First-principles data

DFT-r2SCAN gives tetragonal HfZr₂Zn₂ in P4/mbm, no. 127 a CIELAB lightness L* of 71, an a* of 6, a b* value of 6 and a C* value in CIELAB color space of 8. r²SCAN+rVV10 predicts that C12H8Br2N4Ni in Pnnm has a Vzz at the Ni nucleus of -6.41 ×10²¹ V/m², a nickel electric field gradient (EFG) asymmetry parameter of 0.02, a magnitude of e²qQ/h at the Ni site of 25.1 MHz, a highest Ni NQR frequency of 12.6 MHz, a Vzz at the Br nucleus of -19.5 ×10²¹ V/m² and a bromine electric field gradient (EFG) asymmetry parameter of 0.19. r²SCAN+rVV10 predicts that orthorhombic Cs₂As₃ in Fmmm, no. 69 has a me* along c of 0.43 m0, an electron mass parallel to the b-axis of 0.94 m0 and an electron mass parallel to the a-axis of 1.9 m0. DFT-r2SCAN predicts that the 119Sn Mössbauer spectrum of TiPd4Zn2Sn in P4/mmm has an isomeric shift of Sn referred to CaSnO₃ or SnO₂ of 1.44 mm/s, a Sn Mössbauer ΔEQ of -0.07 mm/s, a Vzz at the Sn nucleus of 0.86 ×10²¹ V/m² and a tin electric field gradient (EFG) asymmetry parameter of 0.00. DFT-r2SCAN gives tetragonal Ti₄Mn₃Ga in P4/mmm, no. 123 a σ_abs/V for a small spherical nanoparticle in water at λ = 400–700 nm of 9.2 μm²/μm³ and a σ_abs/V for a small spherical nanoparticle in water at λ = 700–1350 nm of 3.6 μm²/μm³. DFT-r2SCAN predicts that rhombohedral CdAl₄As₄S in R3m, no. 160 has a computed rate of change of the minimum vertical gap with the natural logarithm of volume of -5.40 eV and an incompressibility K of 72.6 GPa. DFT-HSE06 gives Cu2FeI4 in I-42m a computed E_gap of 2.48 eV. r²SCAN shifted to the HSE06 gap + SOC gives LiAcPuO6 in P312 a computed blueshift of the absorption onset from the bandgap of 0.02 eV, a threshold energy for direct absorption of 10 per micrometer of 1.96 eV, a 589 nm absorption coefficient due to k-conserving transitions of 13 per μm and an ideal solar conversion efficiency of a 0.5 micron thick PV cell without phonon-assisted absorption of 24.5 %. r²SCAN+rVV10 predicts that monoclinic TlSrPO₄ in P2₁/m, no. 11 has a computed E_gap of 4.63 eV. DFT-r2SCAN gives trigonal Pd₂In₂Al in P3̄m1, no. 164 a Vzz at the In nucleus of -9.56 ×10²¹ V/m², an indium electric field gradient (EFG) asymmetry parameter of 0.00, a magnitude of e²qQ/h at the In site of 178 MHz, a highest In NQR frequency of 29.7 MHz, a Vzz at the Al nucleus of 4.28 ×10²¹ V/m² and an aluminum electric field gradient (EFG) asymmetry parameter of 0.00. r²SCAN shifted to the HSE06 gap predicts that NaCu2AmF8 in I422 has a threshold energy for direct absorption of 1 per micrometer of 3.27 eV, a computed blueshift of the absorption onset from the bandgap of 0.02 eV, a threshold energy for direct absorption of 10 per micrometer of 3.29 eV, a 589 nm absorption coefficient due to k-conserving transitions of 0.00 per μm and an ideal solar conversion efficiency of a 0.5 micron thick PV cell without phonon-assisted absorption of 2.4 %. DFT-r2SCAN predicts that Y3ScRh8 in R3m has an atomic volume of 17.2 Å³ per atom. r²SCAN + SOC gives cubic Cs₂KLuI₆ in Fm3̄m, no. 225 an energy separation of the spin-split valence bands of 0.00 meV, a valence-band spin-splitting strength αv of 0.00 eV Å, a conduction-band spin splitting of 0.00 meV and a SOC-induced spin-splitting parameter α (conduction band) of 0.00 eV Å. r²SCAN+rVV10 gives cubic In₄As₃P in P4̄3m, no. 215 a mean Bader basin volume V_Bader of In of 22.9 Å^3, a mean Bader basin volume V_Bader of As of 32.5 Å^3 and a mean Bader basin volume V_Bader of P of 30.4 Å^3. r²SCAN+U+rVV10 gives cubic Na₄FeCl₆F in F4̄3m, no. 216 an atomic volume of 27.7 Å³ per atom. r²SCAN+U gives MgFe2O4 in Imma a Pugh ratio (K/G) of 2.21, a longitudinal sound velocity vL of 8.08 km/s, a vt of 4.30 km/s, an average sound velocity of 4.80 km/s, a Debye temperature TD of 653 K and a glass limit of κ_lat of 1.9 W/(m K).